Formula & Symmetry & Functional & Remark & Alloy formation enthalpy from the P4/mmm parent compounds Ba₂CoNaN and Ca₂CoNaN [meV/atom] \\
\hline
orthorhombic BaCaCoNaN & Imma & r2SCAN-L & doubtful: it includes the strain energy of another functional's geometry & 51.93 \\
orthorhombic BaCa₃Co₂Na₂N₂ & Fmmm & r2SCAN-L & doubtful: it includes the strain energy of another functional's geometry & 36.54 \\